With vdW-DF, we obtain for WMoPbK2O8 in R3m (remark: doubtful: it includes the strain energy of another functional's geometry) an energy of formation of -2.29 eV per atom.

Calculations on Au3V(110) in P4/nmm (4.4 Å slab) with DFT (r2SCAN) yield a work function of 4.89 eV.

Calculations on Ga2Ir2ScMg in P-3m1 with PET-OMat-S (machine-learned potential) yield a shear modulus (Hill average) of 52.53 GPa, a Young's modulus (Hill average) of 137.4 GPa, an elastic constant C11 of 255.2 GPa, an elastic constant C12 of 119.3 GPa, an elastic constant C13 of 76.88 GPa and an elastic constant C33 of 119.7 GPa.

With hybrid DFT (HSE06), we obtain for the (110) surface of LaY4Au5 in P4/mmm (10.0 Å film) a work function of 3.22 eV.

Calculations on GaNiTlF6(11-20) in P312 (10.4 Å slab) with DFT-PBEsol yield an ionization potential of 6.18 eV.

Calculations on Y6CSe5(010) in C2/m (5.9 Å slab) with r²SCAN+SOC yield a work function of 2.76 eV.

Calculations on Ga3AlAu4Zr4 in P-43m with rMS-RPBEl (remark: doubtful: it includes the strain energy of another functional's geometry) yield an energy of formation of -0.68 eV per atom.

With DFT-PBEsol, we obtain for NiRhLaP2(100) in P4/nmm (12.2 Å slab) a density of states within about 0.2 eV of the Fermi level of 0.401 states/eV per atom.

Calculations on a neutral Ni vacancy defect (v_{Ni}) (site 1 of 3) in Ni3PdN in C2/m (30-site supercell, all Δμ = 0 relative to the elemental phases) with N12 (remark: doubtful: it includes the strain energy of another functional's geometry) yield a defect formation energy of 1.26 eV.

With HSE06+D3(BJ), we obtain for a Nb substitutional on Ta (Nb_{Ta}) in TaHfSe in P4/nmm (on 1 of 8 sublattice sites) a density of states within about 0.4 eV of the Fermi level of 0.390 states/eV per atom.

With DFT-PBEsol, we obtain for Cu6CaGe2 in P4/mmm a density of states within about 0.4 eV of the Fermi level of 0.318 states/eV per atom.

With evGW0@r²SCAN, we obtain for Al2Ga4N5P in R3 a theoretical widest gap near the Fermi level of 3.349 eV and a theoretical gap between filled and empty levels of 3.349 eV.